Calculated properties

compound, symmetry, theory, magnetic moment [μB per atom]
Cs3UF6, "C2/m, #12", r2SCAN+U, 0.30